Computed values

Calculations on a Mn-on-Mg substitution in MgO (charge state +2, S = 3/2, approximately Oh symmetry) with DD-PBE0 on HSE06 geometries yield a sum of Mg atomic spin populations of 0.01 electrons, a sum of Mn atomic spin populations of 3.07 electrons and a sum of O atomic spin populations of -0.08 electrons.
Calculations on an O atom (bonded to 3 Ga; 2.53 Å from the defect) at an O vacancy holding two H (charge 0; as two H on metals; the missing O was bonded to 3 Ga; nearest metals Ga at 2.0 Å, Ga at 2.1 Å, Ga at 2.5 Å, Ga at 3.4 Å and In at 3.5 Å) in amorphous indium gallium oxide with an atomic In:Ga ratio of 1:5 with r²SCAN (remark: such values missed their lab check; a learned potential made the glass) yield a ¹⁷O quadrupole coupling C_Q (eQV_zz/h) of 6.20 MHz and a ηQ of 0.52.
Calculations on Bi at the Σ17 (530)[001] symmetric tilt grain boundary in bcc Mo (one solute atom per 0.87 nm²) with PBEsol (remark: the same calculation in r2SCAN missed its lab check) yield a solute binding energy at the most stable site relative to a substitutional site in bulk Mo, negative if bound of -1.41 eV.
Calculations on S on N's site next to Zr on Al's site in wurtzite AlN (space group P63mc) (charge -1, spin 1/2, about C1 symmetry, nucleus: N with 3 Al at 1.81 to 1.86 Å and 1 Zr at 2.13 Å, 2.13 Å from the atom with the most spin) with r2SCAN on HSE06 geometries (remark: the ground state is unsure; in a test radical the isotropic part was over 25% off the all-electron value) yield a ¹⁴N Fermi contact hyperfine constant of 1.73 MHz and a ¹⁴N dipolar HFCC A_dip (A∥ = A_iso + 2A_dip) of 2.05 MHz.
Calculations on interstitial hydrogen close to the interface between Al2SiO5 and GaN(0001) (2.5 Å into the amorphous Al2SiO5 from interface 1, the Ga face, (0001), of GaN against Al2SiO5, bonded to 1 O at charge +1, bonded to 1 Al + 1 Si at charge -1) with HSE06 (remark: one site in one model; one charge is only metastable; this method missed its lab check) yield an E(+1/0) − EV, with EV of GaN of 5.29 eV, an EC − Et (+1/0, GaN) of -2.08 eV, an Et − Ev (+1/0), a-Al2SiO5 of 6.11 eV and an E_CBM(a-Al2SiO5) − ε(+1/0) of -0.40 eV.
With optB88-vdW//rev-vdW-DF2, we obtain for scission of surface-bound RuCl2(CO)2 into surface-bound RuCl2(CO) and CO on the Al/Ru termination of RuAl(110) (remark: this method puts whole depositions too far uphill) a ΔEr (each adsorbed species calculated separately) of -0.10 eV.
With r2SCAN+rVV10 with HSE06 band edges, we obtain for a Co interstitial defect in Al2SbAs (space group P-4m2) (ordered alloy, chemical potentials referenced to the elemental phases) (remark: a lower state may be missing; not checked against measurements) a defect formation energy at mid-gap of 1.21 eV and a lowest-formation-energy charge state at midgap of 1 e.
Calculations on the vapor-phase conversion of SiF4 and SiH2I2 into SiF3I and SiH2FI by exchange of ligands with ωB97M-V//ωB97X-D3(BJ) (remark: not checked against measurements) yield an enthalpy of activation at 298 K (singlet pathway, from separated reactants) of 161.2 kJ mol⁻¹.
Calculations on a Hf-on-Al substitution next to a Hf-on-Al substitution in alpha-Al2O3 (charge +1, spin 1/2, about D3 symmetry, nucleus: O with 3 Al at 1.85 to 2.00 Å and 1 Hf at 2.01 Å, 2.01 Å from the atom with the most spin, mean of 6 alike) with r2SCAN on HSE06 geometries (remark: in a test radical the isotropic part was over 25% off the all-electron value) yield a ¹⁷O hyperfine coupling (Axx + Ayy + Azz)/3 of -2.25 MHz and an A_dip(¹⁷O) (A∥ = A_iso + 2A_dip) of -1.95 MHz.
With HSE06 on r2SCAN geometries, we obtain for a Ga atom (neighbours O at 1.81, 1.84, 1.86 and 1.86 Å; nearest metal Ga at 2.99 Å; 4.68 Å from the defect) at an O vacancy holding one H (charge 0; as H on metal; the missing O was bonded to 3 Ga; nearest metals Ga at 2.0 Å, Ga at 2.0 Å, Ga at 2.1 Å, Ga at 3.2 Å and Ga at 3.4 Å) in amorphous gallium zinc oxide with an atomic Ga:Zn ratio of 5:1 (remark: a learned potential made the glass; it may ionize in a larger cell; this form is never the stable one in HSE06) a s-projected atomic spin population (PAW sphere) of 0.009 electrons, a p component of the local spin magnetization in the PAW sphere of 0.004 electrons and a d spin density integrated over the atom's PAW sphere of 0.001 electrons.
Calculations on interstitial C near the interface of amorphous HfO2 on amorphous InGaZn4O7 (1.1 Å into the amorphous InGaZn4O7 from interface 2, bonded to 3 O at charge +4, bonded to 1 In + 2 O at charge 0) with r²SCAN (remark: one site in one model; one charge is only metastable; the glass itself may hold the carrier; includes a wider rearrangement of the stack; the defect moves or rebonds away from this site; not converged with the cell's size; an unsure charge correction; its depth differs with its charge; the same calculation in HSE06 missed its lab check) yield an Et − Ev (+4/0), a-InGaZn4O7 of 2.25 eV.
With PBEsol, we obtain for the band of the N-H stretch of weakly hydrogen-bonded NH2 bonded to Si (one mode per cell) at the reacting site before the step N-HfCl2(NH2)* + NH3 → N-HfCl(NH2)2* + HCl (earlier: HfCl4 binds at N-H and loses Cl as HCl, then NH3 replaces the grafted group's Cl with NH2, releasing HCl) on (0001) surface of β-Si3N4 bearing 6.0 NH2 and 6.0 NH per square nanometer (supercell cross-section 1.5 nm²) (remark: not checked against measurements) an IR band intensity per simulation cell (electric field along the surface normal) of 27 km/mol.
Calculations on ZrO2:La,V (6.25 and 6.25 cat%, respectively) in the monoclinic P21/c phase (zero external stress, random alloy modelled by one Zr28La2V2O64 SQS) with HSE06 on r2SCAN+rVV10 geometries (remark: not checked against measurements) yield a calculated band gap Eg (counting any defect levels) of 3.54 eV.
Calculations on a F-on-O substitution next to a Lu-on-Hf substitution in monoclinic HfO2 (lowest formation energy configuration for each q) with HSEsol (remark: the supercell may bias an open shell's anisotropy; not checked against measurements) yield a formation energy shift per percent of tensile biaxial (001) strain, q = -1, at EF = EV of -113 meV/% and a strain coefficient of the formation energy for uniaxial stress along [100], tension positive, charge state q = -1, EF = VBM of -109 meV/%.
With HSE06 on r2SCAN geometries, we obtain for an O atom (bonded to 1 In and 2 Ga; to 1 In and 3 Ga without the defect; 3.33 Å from the defect) at an O vacancy holding one H (charge +1; as H on metal; the missing O was bonded to 1 In and 2 Ga; nearest metals Ga at 1.8 Å, Ga at 1.9 Å, In at 2.1 Å, Ga at 3.0 Å and Ga at 3.3 Å) in amorphous indium gallium oxide with an atomic In:Ga ratio of 1:2 (remark: such values missed their lab check; a learned potential made the glass) a ¹⁷O quadrupole coupling C_Q (eQV_zz/h) of 3.18 MHz.
With rev-vdW-DF2, we obtain for Al(CH3)2Cl* → Al(CH3)Cl* + CH3* on the (110) face of NiAl, Al/Ni-terminated, with 8.5 CO nm⁻² preadsorbed (cell cross-section 0.94 nm^2) (remark: this method missed its lab check on clean surfaces' barriers; the barrier may be too high, as the path starts above the reactants' lowest state) a barrier height from the adsorbed reactant to the transition state of 0.75 eV.
Calculations on polar orthorhombic (Pca21) Hf0.5Zr0.5O2 with Mg on 6.25% of the cation sites and Nb on 12.5% of the cation sites (no applied stress, Hf13Zr13Nb4Mg2O64 quasirandom supercell (one configuration), homogeneous reversal via polar-spacer layer interchange) with r2SCAN+rVV10 yield a mean anion displacement between the two polarization states, relative to the cations of 0.555 Å and a path-averaged dynamical charge of the anion of -1.99 e.
Calculations on a substitutional Ge dopant next to a substitutional O dopant in cubic diamond (C) (charge -2, Cs symmetry, local vibrational mode: the only one found about its light atoms, mainly a stretch of C-O) with RPBE at r2SCAN's lattice yield a harm. freq. of 1646 cm^-1.
Calculations on the reaction RhCp(CO)2* → Rh(cyclo[CCHCHCHCH])(CO)2* + H* on Rh(211) precovered with 11.2 H per nm² (cell cross-section 1.78 nm^2) with harmonic transition-state theory on RPBE//rev-vdW-DF2 (remark: the barrier may be too low, as DFT didn't follow the whole path; DFT didn't follow the whole path; the saddle is mainly another motion than the bond's breaking; may be too fast, as any rise to the separated fragments isn't counted) yield a base-10 logarithm of the reaction probability per incident gas molecule at 300 °C, if not blocked by the layer of -1.5.
With ωB97M-V/SMD//B3LYP-D4, we obtain for Ge–H oxidation in Ge(SiH3)2(OH)–H (SiGe model cluster) by HO2⁻(aq) (one-step oxidation pathway at c_etchant = 1 M, model with 3 additional explicit H₂O) (remark: this method missed its lab check) a G_rel of the reactant complex (RC) at 25 °C, with the infinitely separated reactants set to zero of 22.1 kJ mol⁻¹ and a Gibbs energy ΔG of the post-reactive complex relative to the reactants at infinite separation (25 °C) of -356.3 kJ mol⁻¹.
With optB88-vdW//rev-vdW-DF2, we obtain for IrF6 on Si-precovered Ir(211) (3.7 Si/nm²) (cell cross-section 1.09 nm^2) (remark: the same calculation in rev-vdW-DF2 missed its lab check on clean surfaces; it may split as it lands) an E_ads (negative if bound) of -4.22 eV.
Calculations on a surface Zn atom (bonded to 4 O, and to Cl of the adsorbate; 1.2 Å below the adsorbate-free surface's top heavy atom) beside reacted TaCl5 (split into Cl4Ta (on O and Zn) and Cl (on Zn)) on ZnO(0001) (wurtzite, hydroxylated, 5.6 bridging OH/nm²) (coverage = 0.92/nm2) with PBEsol ΔSCF on r2SCAN+rVV10 geometries (remark: its lab check passed, but had no case like this; the slab has an unscreened polarization field; the slab's own field lowers the top's lines by roughly 0.2 eV against the substrate's; its calibration, in a metal, may not carry over; other products may be lower) yield an EB(Zn 2p3/2) (adsorbate-free surface E_vac = 0, calibrated to one experimental line) of 1024.30 eV.
Calculations on C trapped at a vacancy of N in Ta4N5 (space group I4/m) (the lowest of the inequivalent N sites) with r²SCAN (remark: not checked against measurements) yield a base-10 logarithm of the number of vacancies per host atom needed to bind half of the carbon atoms at 100 °C of -62.2, a base-10 logarithm of the number of vacancies per host atom needed to bind half of the carbon atoms at 400 °C of -34.7 and a base-10 logarithm of the number of vacancies per host atom needed to bind half of the carbon atoms at 800 °C of -21.9.
With transition-state theory on RPBE//r2SCAN+rVV10, we obtain for the etch step (*Si)GeF3 + HF(g) → *SiH + GeF4(g) (HF breaking the last Ge-Si back bond; once the site has reacted with 2 HF) on H-terminated Si0.5Ge0.5(100)-(2×1) with one H per dimer atom (initial d(Ge-F) = 1.73, 1.75, 1.75 Å and d(Ge-Si) = 2.39 Å at the reacting Ge, 2.39 Å bond broken, cell area 1.22 nm²) (remark: r2SCAN+rVV10 missed its lab check on barriers; one random arrangement of the alloy) a log₁₀ of the barrier-crossing rate (s⁻¹ per free site) from the gas phase at 25 °C and 1 Torr of -30.0, a log₁₀ of the barrier-crossing rate (s⁻¹ per free site) from the gas phase at 250 °C and 1 Torr of -15.9 and a log₁₀ of the barrier-crossing rate (s⁻¹ per free site) from the gas phase at 600 °C and 1 Torr of -8.3.
Calculations on a free-standing 1.14 nm thick (110) film of WSi2 (space group I4/mmm) (5 atomic layers, with 5.6 H atoms/nm² adsorbed in an ordered layer on the top face, 300 K, current along [1-1-1], by projection on atomic spheres) with r²SCAN yield a ballistic conductance projected onto the H adsorbate, normalized to the total of 0.3 %, a proportion of the total ballistic conductance G_bal on the W and Si atoms of plane 1 from the top of 36.6 %, a proportion of the total ballistic conductance G_bal on the W and Si atoms of plane 2 from the top of 10.2 %, a proportion of the total ballistic conductance G_bal on the W and Si atoms of plane 3 from the top of 9.8 %, a proportion of the total ballistic conductance G_bal on the W and Si atoms of plane 4 from the top of 11.3 % and a proportion of the total ballistic conductance G_bal on the W and Si atoms of plane 5 from the top of 31.8 %.
With ωB97M-V/SMD//B3LYP-D4, we obtain for the first intermediate in the aqueous cleavage of the Si-Sb bond of SiH2(OH)-SbH2 (a cluster model of antimony-doped silicon) by acid hydrolysis with H3O⁺ (3 further explicit waters, etchant at 1 mol/L, associative path; at this point: with the bond whole) a Si-Sb WBO (bond to leaving group) of 0.83, an IAO charge on the central Si atom of 0.99 e and a q_IAO(leaving Sb) of 0.78 e.
With HSE06, we obtain for a Fe-on-Ga substitution next to a S-on-O substitution in beta-Ga2O3 (charge 0, spin 5/2, on the O site with 3 Ga at a mean 1.91 Å and the Ga site with 6 O at a mean 2.00 Å, about C1 symmetry, nucleus: Ga with 4 O at 1.83 to 1.86 Å, 3.35 Å from the atom with the most spin) a ⁶⁹Ga quadrupole coupling constant of -14.7 MHz, a quadrupolar asymmetry parameter ηQ of 0.75, a N↑ − N↓ in the atom's Voronoi cell of 0.006 electrons, a s-projected spin magnetization within the atom's PAW sphere of 0.002 electrons, an integrated p spin density inside the atomic PAW sphere of 0.003 electrons and a d-projected spin magnetization within the atom's PAW sphere of 0.002 electrons.
Calculations on the band of the Si-O stretch of OH bonded to Si (one mode per cell) at the reacting site after the step O-HfCl3* + MeOH → O-HfCl2(OMe)* + HCl (earlier: HfCl4 binds at O-H and loses Cl as HCl) on α-cristobalite SiO2(101) with 4.9 single silanols per nm² (1.6 nm² cell) with r2SCAN+rVV10 (remark: such values missed their lab check in r2SCAN+rVV10; the product may have lower forms) yield a harm. freq. of 956 cm^-1 and a harmonic frequency of the deuterated isotopologue (D replacing H) of 959 cm^-1.
Calculations on the aqueous cleavage of the Sn-O bond of Sn(CH3)2(OH)-OSn(OH)2CH3 (a cluster model of a tin-oxo resist) by water (hydrolyzed in pure water, 3 more waters included explicitly) with ωB97M-V/SMD//B3LYP-D4 (remark: this method missed its lab check; no saddle was found, so a constrained structure stands in for it; includes the metal's uptake of water; the metal may hold too few waters; forms with a further bridge, which can be much lower, were left out) yield an electronic barrier to Sn–O bond scission measured from the separated reactants of -34.1 kJ mol⁻¹.
With HISS, we obtain for a vacant Si site near the interface of SiO2 on 4H-SiC(11-20) (in 4H-SiC, 6.8 Å from interface 1, site coordinated by 4 C) (remark: one site in one model; the same calculation in HSE06 missed its lab check) an Et − Ev (-1/-2), 4H-SiC of 2.95 eV and an Et − Ev (-2/-3), 4H-SiC of 3.30 eV.
With binary-encounter-Bethe (BEB) theory on Hartree-Fock orbitals with an ωB97M-V threshold, we obtain for gaseous PtOCl2 (name: dichlorooxoplatinum) (remark: not checked against measurements; its ionization threshold is unsure; a ground state's spin is unsure) a total ionization cross section at an incident electron energy of 12 eV of 0.154 Å² and a total ionization cross section at an incident electron energy of 15 eV of 1.20 Å².
With HSE06 (relaxed in HSE06) + transition-state theory with r2SCAN prefactors, we obtain for interstitial Cl in amorphous InGaZnO4 of low density (4.75 g/cm³) (mean over sites) (remark: a learned potential made the glass; not checked against measurements; a lower hop is often missed; one hop doesn't show how mobile it is) a log₁₀ of the minimum-barrier Cl site-to-site hop rate (per s), charge -1, at 100 °C of 1.1, a log₁₀ of the minimum-barrier Cl site-to-site hop rate (per s), charge -1, at 250 °C of 4.2 and a log₁₀ of the minimum-barrier Cl site-to-site hop rate (per s), charge -1, at 400 °C of 6.0.